DFT results

Task: estimate the HSE06 result for a near-interfacial germanium vacancy in a SiO2/Si0.5Ge0.5 heterostructure ((001) orientation, Si0.5Ge0.5 strained to match Si) (3.7 Å into the Si0.5Ge0.5 from interface 1, at a site bonded to 1 Ge + 3 Si) (remark: one site in one model; this method missed its lab check).
Answer: isotropic HFCC (29Si) of the atom with the largest spin population, charge state -1 -352.1 MHz

Q: What does HSE06 give for near-interface Hf_Si in the HfO2/Si(001) system (0.4 Å into the amorphous HfO2 from interface 2, the lower (001) face of Si against HfO2, at a site bonded to 2 O + 2 Si) (remark: one site in one model; this method missed its lab check)?
A: The isotropic HFCC (29Si) of the atom with the largest spin population, charge state +1 is -286.4 MHz.

Q: What does HSE06 give for a Si vacancy near the interface of pseudomorphic Ge on Si(001) (0.7 Å into the Si from interface 1, at a site bonded to 2 Ge + 2 Si) (remark: one site in one model; this method missed its lab check)?
A: The isotropic HFCC (29Si) of the atom with the largest spin population, charge state -1 is -353.5 MHz.

Q: What does HSE06 give for V_Si near the Si3N4/Si(111) interface (7.0 Å into the Si from interface 1, at a site bonded to 4 Si) (remark: one site in one model; this method missed its lab check)?
A: The isotropic HFCC (29Si) of the atom with the largest spin population, charge state -1 is -446.3 MHz.

Task: estimate the HSE06 result for a C vacancy near the interface of nitridated SiO2 with the polar faces of 4H-SiC (1.3 Å into the 4H-SiC from interface 1, the Si face, (0001), of 4H-SiC against nitrided SiO2, at a site bonded to 4 Si) (remark: one site in one model; the defect moves or rebonds away from this site; this method missed its lab check).
Answer: isotropic HFCC (29Si) of the atom with the largest spin population, charge state +1 -280.0 MHz

Q: What does HSE06 give for V_O near an interface of HfO2/SiO2/Si(110) (1.9 Å into the amorphous SiO2 from interface 1, the upper (110) face of Si against SiO2, at a site bonded to 2 Si) (remark: one site in one model; this method missed its lab check)?
A: The isotropic HFCC (29Si) of the atom with the largest spin population, charge state +1 is -978.5 MHz.